Calculated properties

Task: estimate the PBE0-D3(BJ)/SMD//B3LYP-D4 result for Si–N bond cleavage in the silicon nitride cluster model Si(NHSiH₃)(OH)₂-NHSiH₃ by HF with H₃PO₄ in aqueous solution (microsolvated by 3 additional H2O, c(preassociated etchant) = 1 mol/L, competing associative path, not the lowest path found) (remark: this method missed its lab check; ωB97M-V's Si-N barriers are far below those from measured etch rates).
Answer: Gibbs energy barrier at 25 °C (largest rise from the reactants or any minimum reached first) 43.3 kJ/mol

Task: estimate the PBE0-D3(BJ)/SMD//B3LYP-D4 result for the aqueous Ge(GeH₃)₃-H + NH₂O⁻ reaction (Ge–H scission in a cluster model of Ge) (associative alternative to the lowest reaction path identified, at 1 M etchant with 3 more explicit waters) (remark: this method missed its lab check; the vibrations don't confirm a saddle; ωB97M-V's barriers for Ge and SiGe are far above those from measured etch rates).
Answer: Gibbs energy barrier at 25 °C (largest rise from the reactants or any minimum reached first) 123.3 kJ/mol

Task: estimate the ωB97M-V/C-PCM//B3LYP-D4 result for the aqueous Hf(OH)₃-OHf(OH)₃ + H₃PO₄ reaction (Hf–O cleavage, HfO₂ cluster model) (pathway with the entering group first bound to the metal, at 1 M etchant with 2 more explicit waters) (remark: this method missed its lab check; the metal has fewer neighbors than in many solids, so may react far more easily than its film; the metal may hold too few waters; ωB97M-V's barriers on metals are below measured ones; forms with a further bridge, which can be much lower, were left out).
Answer: Gibbs energy barrier at 25 °C (largest rise from the reactants or any minimum reached first) 56.0 kJ/mol and log10 of the Eyring rate per bond in s⁻¹ (25 °C, 1 mol/L of etchant) 3.0

Task: estimate the DLPNO-CCSD(T)/CBS//B3LYP-D4 plus ωB97M-V/SMD solvation result for the aqueous SiH₂(GeH₃)-GeH₃ + HF reaction (Si–Ge cleavage, SiGe cluster model) (cluster-continuum, 1 added explicit waters, etchant at 1 M, addition–elimination via an adduct) (remark: this method missed its lab check; ωB97M-V's barriers for Ge and SiGe are far above those from measured etch rates).
Answer: Gibbs energy barrier at 25 °C (largest rise from the reactants or any minimum reached first) 145.7 kJ/mol and log10 of the Eyring rate per bond in s⁻¹ (25 °C, 1 mol/L of etchant) -12.7